- KTiF5 [#12]: r²SCAN ρ 2.90 g/cm^3, cohesion energy 4.97 eV/atom
- MnBe3 [#123]: r²SCAN enthalpy of formation -0.1 eV/atom